First-principles data

At the BLYP level, HgZnSeTe (P3m1) shows a cell volume per atom of 31 A^3/atom.